Calculated properties

1. the aqueous conversion of [Al(C8H4O4)(H2O)4]⁺ (octahedral, singlet, ligand bound by 2 carboxyl O) to [Al(C8H5O4)(OH)(H2O)4]⁺ (octahedral, singlet, ligand bound by 1 carboxyl O, protonated at carboxyl O), balanced by liquid water; ligand, in any protonation state: phthalate: LC-ωPBE-D3(BJ)/SMD//B3LYP-D4 with no outer waters (remark: not checked against measurements) standard ΔG at 25 °C 20.1 kJ mol⁻¹
2. the aqueous conversion of [Pb(SO4)(OH)(H2O)]⁻ (distorted trigonal pyramidal, singlet, ligand bound by 1 sulfuryl O) to [Pb(SO4)(OH)(H2O)2]⁻ (seesaw, singlet, ligand bound by 1 sulfuryl O), balanced by liquid water; ligand, in any protonation state: sulfate: LC-ωPBE-D3(BJ)/SMD//B3LYP-D4 with no outer waters (remark: not checked against measurements) standard ΔG at 25 °C 16.3 kJ mol⁻¹
3. aqueous conversion of [Te(C2HO4)(OH)3] (seesaw, singlet, ligand bound by 1 carboxyl O, protonated at carboxyl O) to [Te(C2O4)(OH)2] (seesaw, singlet, ligand bound by 2 carboxyl O), balanced by liquid water; ligand, in any protonation state: oxalate: LC-ωPBE-D3(BJ)/SMD//B3LYP-D4 with no outer waters (remark: not checked against measurements) standard ΔG at 25 °C 1.3 kJ mol⁻¹
4. aqueous conversion of [Ce(C2HO4)(H2O)8]³⁺ (tricapped trigonal prismatic, singlet, ligand bound by 1 carboxyl O, protonated at carboxyl O) to [Ce(C2HO4)(H2O)6]³⁺ (square antiprismatic, singlet, ligand bound by 2 carboxyl O, protonated at carboxyl O), balanced by liquid water; ligand, in any protonation state: oxalate: ωB97M-V/SMD//B3LYP-D4 with 12 explicit outer waters and a learned potential's vibrations (remark: not checked against measurements; unsure by about 10 kJ/mol) standard ΔG at 25 °C 22.0 kJ mol⁻¹
5. the aqueous conversion of [Ge(C6H4O2)(H2O)] (trigonal pyramidal, singlet, ligand bound by 2 phenolic O) to [Ge(C6H4O2)] (bent, singlet, ligand bound by 2 phenolic O), balanced by liquid water; ligand, in any protonation state: catecholate: r2SCAN-D4/SMD//B3LYP-D4 with no outer waters (remark: not checked against measurements) standard ΔG at 25 °C 10.6 kJ mol⁻¹
6. aqueous conversion of [Cd(C2HO4)(H2O)5]⁺ (octahedral, singlet, ligand bound by 1 carboxyl O, protonated at carboxyl O) to [Cd(C2HO4)(H2O)6]⁺ (pentagonal bipyramidal, singlet, ligand bound by 1 carboxyl O, protonated at carboxyl O), balanced by liquid water; ligand, in any protonation state: oxalate: r2SCAN-D4/SMD//B3LYP-D4 with no outer waters (remark: not checked against measurements) standard ΔG at 25 °C 5.9 kJ mol⁻¹
7. aqueous conversion of [WO(C4H4O6)(OH)(H2O)] (distorted square pyramidal, doublet, ligand bound by 1 alcohol O and 1 carboxyl O, protonated at alcohol O and carboxyl O) to [W(C4H4O6)(OH)3(H2O)] (octahedral, doublet, ligand bound by 1 alcohol O and 1 carboxyl O, protonated at alcohol O and carboxyl O), balanced by liquid water; ligand, in any protonation state: L-tartrate: ωB97M-V/SMD//B3LYP-D4 with no outer waters (remark: not checked against measurements) standard ΔG at 25 °C 18.6 kJ mol⁻¹
8. aqueous conversion of [Y(C6H4O2)(OH)(H2O)5] (dodecahedral, singlet, ligand bound by 2 phenolic O) to [Y(C6H4O2)(OH)(H2O)3] (octahedral, singlet, ligand bound by 2 phenolic O), balanced by liquid water; ligand, in any protonation state: catecholate: ωB97M-V/SMD//B3LYP-D4 with no outer waters (remark: not checked against measurements) standard ΔG at 25 °C 2.4 kJ mol⁻¹
9. aqueous conversion of [Sn(C3H4N2)2(H2O)2]²⁺ (distorted seesaw, singlet, ligand bound by 2 ring N, protonated at ring N ×2) to [Sn(C3H4N2)2(H2O)]²⁺ (trigonal pyramidal, singlet, ligand bound by 2 ring N, protonated at ring N ×2), balanced by liquid water; ligand, in any protonation state: imidazole: ωB97M-V/SMD//B3LYP-D4 with no outer waters (remark: not checked against measurements) standard ΔG at 25 °C 5.4 kJ mol⁻¹
10. the aqueous conversion of [Ce(C2H3O2)2(OH)(H2O)3] (distorted dodecahedral, doublet, ligand bound by 4 carboxyl O) to [Ce(C2H3O2)2(OH)(H2O)3] (pentagonal bipyramidal, doublet, ligand bound by 3 carboxyl O), ligand, in any protonation state: acetate: ωB97M-V/SMD//B3LYP-D4 with no outer waters (remark: not checked against measurements) standard ΔG at 25 °C 5.7 kJ mol⁻¹
11. the aqueous conversion of [Cu(C8H4O4)(H2O)2]⁻ (T-shaped, singlet, ligand bound by 1 carboxyl O) to [Cu(C8H4O4)(H2O)]⁻ (linear, singlet, ligand bound by 1 carboxyl O), balanced by liquid water; ligand, in any protonation state: phthalate: PBE0-D3(BJ)/SMD//B3LYP-D4 with no outer waters (remark: not checked against measurements) standard ΔG at 25 °C -4.5 kJ mol⁻¹
12. aqueous conversion of [Ce(C7H4O3)(H2O)6]⁺ (square antiprismatic, doublet, ligand bound by 1 carboxyl O and 1 phenolic O) to [Ce(C7H4O3)(H2O)5]⁺ (capped trigonal prismatic, doublet, ligand bound by 1 carboxyl O and 1 phenolic O), balanced by liquid water; ligand, in any protonation state: salicylate: ωB97M-V/SMD//B3LYP-D4 with no outer waters (remark: not checked against measurements) standard ΔG at 25 °C -0.2 kJ mol⁻¹
13. aqueous conversion of [Co(C6H6O7)(H2O)3]⁺ (octahedral, singlet, ligand bound by 1 alcohol OH and 2 carboxyl O, protonated at carboxyl O and coordinated alcohol O) to [Co(C6H7O7)(OH)(H2O)2]⁺ (octahedral, quintet, ligand bound by 1 alcohol OH and 2 carboxyl O, protonated at carboxyl O ×2 and coordinated alcohol O), balanced by liquid water; ligand, in any protonation state: citrate: r2SCAN-D4/SMD//B3LYP-D4 with no outer waters (remark: not checked against measurements; a species may have a lower form) standard ΔG at 25 °C 63.9 kJ mol⁻¹
14. aqueous conversion of [Hg(C2H3N3)2(H2O)3]²⁺ (distorted square pyramidal, singlet, ligand bound by 2 ring N, protonated at ring N ×2) to [Hg(C2H3N3)2(H2O)]²⁺ (T-shaped, singlet, ligand bound by 2 ring N, protonated at ring N ×2), balanced by liquid water; ligand, in any protonation state: 1,2,4-triazole: ωB97M-V/SMD//B3LYP-D4 with no outer waters (remark: not checked against measurements; a structure keeps a stray imaginary mode) standard ΔG at 25 °C -7.2 kJ mol⁻¹
15. aqueous conversion of [VO(C6H5O7)(OH)(H2O)]⁻ (distorted octahedral, singlet, ligand bound by 1 alcohol O and 2 carboxyl O, protonated at carboxyl O) to [VO2(C6H6O7)(H2O)]⁻ (trigonal bipyramidal, singlet, ligand bound by 1 alcohol O and 1 carboxyl O, protonated at carboxyl O ×2), balanced by liquid water; ligand, in any protonation state: citrate: PBE0-D3(BJ)/SMD//B3LYP-D4 with no outer waters (remark: not checked against measurements) standard ΔG at 25 °C -4.5 kJ mol⁻¹
16. aqueous conversion of [Sn(C3H2O4)(OH)3(H2O)]⁻ (distorted octahedral, singlet, ligand bound by 2 carboxyl O) to [Sn(C3H2O4)(OH)3]⁻ (trigonal bipyramidal, singlet, ligand bound by 2 carboxyl O), balanced by liquid water; ligand, in any protonation state: malonate: LC-ωPBE-D3(BJ)/SMD//B3LYP-D4 with no outer waters (remark: not checked against measurements) standard ΔG at 25 °C 12.0 kJ mol⁻¹
17. the aqueous conversion of [Hf(C2H3O2)2(OH)4]²⁻ (distorted pentagonal bipyramidal, singlet, ligand bound by 3 carboxyl O) to [Hf(C2H3O2)2(OH)4]²⁻ (octahedral, singlet, ligand bound by 2 carboxyl O), ligand, in any protonation state: acetate: LC-ωPBE-D3(BJ)/SMD//B3LYP-D4 with no outer waters (remark: not checked against measurements) standard ΔG at 25 °C -6.2 kJ mol⁻¹
18. aqueous conversion of [TaO(C7H4O3)(OH)2(H2O)]⁻ (octahedral, singlet, ligand bound by 1 carboxyl O and 1 phenolic O) to [Ta(C7H4O3)(OH)4]⁻ (octahedral, singlet, ligand bound by 1 carboxyl O and 1 phenolic O), balanced by liquid water; ligand, in any protonation state: salicylate: ωB97M-V/SMD//B3LYP-D4 with 12 explicit outer waters and a learned potential's vibrations (remark: not checked against measurements; unsure by about 10 kJ/mol) standard ΔG at 25 °C 5.0 kJ mol⁻¹
19. aqueous conversion of [Fe(NO3)2(H2O)3] (pentagonal bipyramidal, quintet, ligand bound by 4 O) to [Fe(NO3)2(H2O)4] (octahedral, quintet, ligand bound by 2 O), balanced by liquid water; ligand, in any protonation state: nitrate: LC-ωPBE-D3(BJ)/SMD//B3LYP-D4 with no outer waters (remark: not checked against measurements) standard ΔG at 25 °C 16.8 kJ mol⁻¹
20. aqueous conversion of [Sc(C4H3O6)(H2O)4] (distorted capped trigonal prismatic, singlet, ligand bound by 1 alcohol O and 2 carboxyl O, protonated at alcohol O) to [Sc(C4H4O6)(OH)(H2O)3] (octahedral, singlet, ligand bound by 2 carboxyl O, protonated at alcohol O ×2), balanced by liquid water; ligand, in any protonation state: L-tartrate: ωB97M-V/SMD//B3LYP-D4 with no outer waters (remark: not checked against measurements) standard ΔG at 25 °C 17.4 kJ mol⁻¹
21. aqueous conversion of [Sb(C3H2O4)(OH)4]⁻ (octahedral, singlet, ligand bound by 2 carboxyl O) to [Sb(C3H3O4)(OH)5]⁻ (octahedral, singlet, ligand bound by 1 carboxyl O, protonated at carboxyl O), balanced by liquid water; ligand, in any protonation state: malonate: ωB97M-V/SMD//B3LYP-D4 with 12 explicit outer waters and a learned potential's vibrations (remark: not checked against measurements; unsure by about 10 kJ/mol) standard ΔG at 25 °C 25.0 kJ mol⁻¹
22. the aqueous conversion of [Zr(C3H7NO2)(OH)4(H2O)] (distorted octahedral, singlet, ligand bound by 1 carboxyl O, protonated at amine N) to [Zr(C3H6NO2)(OH)3(H2O)2] (capped octahedral, singlet, ligand bound by 1 amine N and 1 carboxyl O), balanced by liquid water; ligand, in any protonation state: β-alaninate: r2SCAN-D4/SMD//B3LYP-D4 with no outer waters (remark: not checked against measurements) standard ΔG at 25 °C 20.4 kJ mol⁻¹
23. aqueous conversion of [Cd(C3H2O4)(OH)(H2O)3]⁻ (distorted trigonal bipyramidal, singlet, ligand bound by 1 carboxyl O) to [Cd(C3H2O4)(OH)(H2O)]⁻ (tetrahedral, singlet, ligand bound by 2 carboxyl O), balanced by liquid water; ligand, in any protonation state: malonate: ωB97M-V/SMD//B3LYP-D4 with no outer waters (remark: not checked against measurements) standard ΔG at 25 °C -15.3 kJ mol⁻¹
24. the aqueous conversion of [Hf(C2H5O2)(OH)(H2O)6]²⁺ (dodecahedral, singlet, ligand bound by 1 alcohol O, protonated at alcohol O) to [Hf(C2H5O2)(OH)(H2O)4]²⁺ (octahedral, singlet, ligand bound by 1 alcohol O, protonated at alcohol O), balanced by liquid water; ligand, in any protonation state: ethylene glycol: PBE0-D3(BJ)/SMD//B3LYP-D4 with no outer waters (remark: not checked against measurements) standard ΔG at 25 °C -15.9 kJ mol⁻¹
25. aqueous conversion of [Sr(NO3)(OH)(H2O)6] (distorted dodecahedral, singlet, ligand bound by 1 O) to [Sr(NO3)(OH)(H2O)5] (capped trigonal prismatic, singlet, ligand bound by 1 O), balanced by liquid water; ligand, in any protonation state: nitrate: ωB97M-V/SMD//B3LYP-D4 with no outer waters (remark: not checked against measurements) standard ΔG at 25 °C -15.9 kJ mol⁻¹
26. aqueous conversion of [Ce(CHO2)(H2O)7]²⁺ (dodecahedral, doublet, ligand bound by 1 carboxyl O) to [Ce(CHO2)(H2O)8]²⁺ (tricapped trigonal prismatic, doublet, ligand bound by 1 carboxyl O), balanced by liquid water; ligand, in any protonation state: formate: LC-ωPBE-D3(BJ)/SMD//B3LYP-D4 with no outer waters (remark: not checked against measurements) standard ΔG at 25 °C 8.8 kJ mol⁻¹
27. the aqueous conversion of [Mn(C4H5O6)(H2O)4]⁺ (octahedral, sextet, ligand bound by 1 alcohol OH and 1 carboxyl O, protonated at alcohol O, carboxyl O and coordinated alcohol O) to [Mn(C4H5O6)(H2O)5]⁺ (octahedral, sextet, ligand bound by 1 carboxyl O, protonated at alcohol O ×2 and carboxyl O), balanced by liquid water; ligand, in any protonation state: L-tartrate: ωB97M-V/SMD//B3LYP-D4 with 12 explicit outer waters and a learned potential's vibrations (remark: not checked against measurements; unsure by about 10 kJ/mol) standard ΔG at 25 °C 19.0 kJ mol⁻¹
28. the aqueous conversion of [Zr(C4H5NO4)(OH)2(H2O)2] (pentagonal bipyramidal, singlet, ligand bound by 1 amine N and 2 carboxyl O) to [Zr(C4H5NO4)(OH)2(H2O)] (octahedral, singlet, ligand bound by 1 amine N and 2 carboxyl O), balanced by liquid water; ligand, in any protonation state: iminodiacetate: PBE0-D3(BJ)/SMD//B3LYP-D4 with no outer waters (remark: not checked against measurements) standard ΔG at 25 °C 3.3 kJ mol⁻¹
29. aqueous conversion of [InI2(H2O)4]⁺ (distorted octahedral, singlet) to [InI2(H2O)3]⁺ (trigonal bipyramidal, singlet), balanced by liquid water: ωB97M-V/SMD//B3LYP-D4 with no outer waters (remark: not checked against measurements) standard ΔG at 25 °C 10.5 kJ mol⁻¹
30. aqueous conversion of [Bi(NO3)2(H2O)4]⁺ (distorted dodecahedral, singlet, ligand bound by 4 O) to [Bi(NO3)2(H2O)5]⁺ (dodecahedral, singlet, ligand bound by 3 O), balanced by liquid water; ligand, in any protonation state: nitrate: PBE0-D3(BJ)/SMD//B3LYP-D4 with no outer waters (remark: not checked against measurements) standard ΔG at 25 °C 6.1 kJ mol⁻¹
31. aqueous conversion of [Ce(NO3)(H2O)7]²⁺ (capped square antiprismatic, doublet, ligand bound by 2 O) to [Ce(NO3)(H2O)8]²⁺ (capped square antiprismatic, doublet, ligand bound by 1 O), balanced by liquid water; ligand, in any protonation state: nitrate: LC-ωPBE-D3(BJ)/SMD//B3LYP-D4 with no outer waters (remark: not checked against measurements) standard ΔG at 25 °C 17.1 kJ mol⁻¹
32. aqueous conversion of [Cu(H2P2O7)(H2O)2]⁻ (distorted T-shaped, singlet, ligand bound by 1 phosphoryl O, protonated at phosphoryl O ×2) to [Cu(H2P2O7)(H2O)]⁻ (T-shaped, singlet, ligand bound by 2 phosphoryl O, protonated at phosphoryl O ×2), balanced by liquid water; ligand, in any protonation state: pyrophosphate: r2SCAN-D4/SMD//B3LYP-D4 with no outer waters (remark: not checked against measurements) standard ΔG at 25 °C -4.7 kJ mol⁻¹